Formula; Space group; Theory; Remark; ω_max(Γ) [1/cm]
Ir3Sn4; R-3m; MACE-MPA-0 (machine-learned potential); without LO-TO splitting; 166